DFT results

* InAlO3, sheet: DFT (PBEsol) (remark: doubtful) ionization energy 7.96 eV
* Bi2Se3 (bismuth(III) selenide), nanosheet: WC ionization energy 5.99 eV
* ZrSnS4, sheet: HSE06 hybrid DFT ionization energy 7.12 eV
* WMoS4, sheet, +1.5% uniaxial strain in its plane, at right angles to a shortest lattice vector, other dimensions held: HSE06@PBE ionization energy 6.01 eV
* W2SSe3, nanosheet: DFT (PBE) (remark: doubtful) ionization energy 4.97 eV
* PbSeO3 (lead selenite), nanosheet, +3% biaxial strain in its plane: WC ionization energy 6.02 eV
* MoSe2 (molybdenum diselenide), nanosheet: rSCAN ionization energy 5.62 eV
* GeS, sheet: HSE06@PBE ionization energy 4.84 eV
* AlBP2, nanosheet: HSE06@PBE ionization energy 5.63 eV
* MoW3S7Te, nanosheet: revTPSS (remark: doubtful) ionization energy 5.31 eV
* Si3C5, sheet, +0.8% biaxial strain in its plane: HSE06@PBE (remark: doubtful) ionization energy 5.43 eV
* HfSnS2Se2, sheet, +1.5% biaxial strain in its plane: HSE06 hybrid DFT ionization energy 6.40 eV
* As2Se3, sheet, +1.6% uniaxial strain along a shortest lattice vector: r2SCAN meta-GGA (remark: doubtful: it relaxed to a cell whose proportions differ from the given one's by over 8%) ionization energy 5.77 eV
* Ga2SeS, sheet, +1% uniaxial strain along a shortest lattice vector: DFT (PBE) (remark: doubtful) ionization energy 5.89 eV
* InGaS2, sheet, -2% biaxial strain in its plane: DFT (PBEsol) (remark: doubtful) ionization energy 6.11 eV
* SnCl2 (tin(II) chloride), nanosheet, on the lattice of PbCl2: DFT (PBEsol) ionization energy 6.58 eV
* WTe2 (tungsten telluride), nanosheet, +2% biaxial strain in its plane: DFT (PBE) ionization energy 4.17 eV
* Ga4Se3S, nanosheet: r2SCAN meta-GGA (remark: doubtful) ionization energy 6.17 eV
* ScBiSnTe4, nanosheet: vdW-DF (remark: doubtful) ionization energy 4.58 eV
* InAgI2, nanosheet, -1.6% uniaxial strain along a shortest lattice vector: DFT (PBE) ionization energy 5.54 eV
* InS, sheet: PBE+D4 ionization energy 6.40 eV
* Bi2Se2Te, nanosheet, -0.75% biaxial strain in its plane: PBEsol+D3(BJ) ionization energy 5.80 eV
* SnGeSSe3, nanosheet: r2SCAN meta-GGA (remark: doubtful) ionization energy 6.31 eV
* Al4TeSe2S, nanosheet, +6% biaxial strain in its plane: HSE06@PBE (remark: doubtful) ionization energy 5.96 eV
* MoW3S8, nanosheet, -2% uniaxial strain in its plane, at right angles to a shortest lattice vector: DFT (PBEsol) ionization energy 5.76 eV
* CdBiSbTe4, sheet, on the lattice of MnBiSbTe4: DFT-LDA ionization energy 4.99 eV
* ZnMgSn6O8, nanosheet, +4% biaxial strain in its plane: WC (remark: doubtful) ionization energy 4.74 eV
* BiInPF, nanosheet: DFT (PBE) (remark: doubtful) ionization energy 5.61 eV
* Ti2N2ClBr, sheet, on the lattice of Zr2N2ClBr: DFT (PBE) (remark: doubtful) ionization energy 7.02 eV
* Sb3InSe2Te4, nanosheet, +1.5% uniaxial strain in its plane, at right angles to a shortest lattice vector: DFT-LDA (remark: doubtful) ionization energy 5.24 eV
* In2SeS, nanosheet, +2.4% biaxial strain in its plane: DFT (PBEsol) (remark: doubtful) ionization energy 6.17 eV
* ReVS4, nanosheet: PW91 ionization energy 5.61 eV